[r2SCAN+rVV10] OH-terminated α-cristobalite SiO2(101) bearing 4.9 single Si–OH groups per square nanometer, Si atom (in C6H18ClSb2Si2; bonded to 3 C and Sb; one of 2 alike) of the adsorbed product of the step O-SbCl2* + Sb(SiMe3)3 → O-SbCl(Sb(SiMe3)2)* + SiMe3Cl (earlier: SbCl3 binds at O-H and loses Cl as HCl), coverage 0.61 × 10¹⁴ cm⁻² (remark: the product may have lower forms): minimum Si–C bond length = 1.86 Å, Si-C bond length (max) = 1.87 Å, d(Si–Sb) = 2.59 Å, vertical offset Δz from the highest non-H atom of the pre-adsorption surface = 2.7 Å
[r2SCAN+rVV10] clean 4H-SiC (11-20), surface Si atom (bonded to 3 C, and to In of the adsorbate; level with the adsorbate-free surface's top heavy atom) beside reacted InMe3 (split into CH3In (on C and Si), CH3 (on Si) and CH3 (on C)), coverage 0.93 × 10¹⁴ cm⁻² (remark: other products may be lower): minimum Si–C bond length = 1.82 Å, Si-C bond length (max) = 1.91 Å, substrate–adsorbate bond distance d(Si–In) = 2.59 Å
[r2SCAN+rVV10] GaN (10-10) face with all top gallium sites singly occupied by OH and all top nitrogen sites singly occupied by hydrogen, Si atom (in C3H9Si; bonded to 3 C, and to O of the surface) of reacted SiMe3Cl (split into C3H10OSi (with OH from the slab, with no bond to the surface) and Cl (on Ga)), coverage 1.01 × 10¹⁴ cm⁻² (remark: other products may be lower): minimum Si–C bond length = 1.86 Å, Si-C bond length (max) = 1.87 Å, Si–O bond length to the surface = 1.67 Å, vertical offset Δz from the highest non-H atom of the pre-adsorption surface = 2.4 Å
[r2SCAN+rVV10] pristine C54 TiSi2(001), Si atom (in C2H6ClSi; bonded to 2 C and Cl, and to Si of the surface) of reacted SiMe2Cl2 (split into C2H6ClSi (on Si and Ti) and Cl (on Ti)), coverage 0.64 × 10¹⁴ cm⁻² (remark: the thin slab distorts; the surface is metastable, as it has a lower form; other products may be lower): minimum Si–C bond length = 1.86 Å, Si-C bond length (max) = 1.87 Å, d(Si–Cl) = 2.19 Å, Si–Si bond distance to the substrate surface = 2.33 Å, vertical offset Δz from the highest non-H atom of the pre-adsorption surface = 2.4 Å
[r2SCAN+rVV10] clean β-Si3N4(0001) surface, Si atom (in C4H9Si; bonded to 4 C) of reacted SiMe4 (split into C4H9Si (on Si) and 3 × H (on N)), coverage 0.67 × 10¹⁴ cm⁻² (remark: the surface is metastable, as it has a lower form; other products may be lower): minimum Si–C bond length = 1.88 Å, Si-C bond length (max) = 1.92 Å, vertical offset Δz from the highest non-H atom of the pre-adsorption surface = 1.9 Å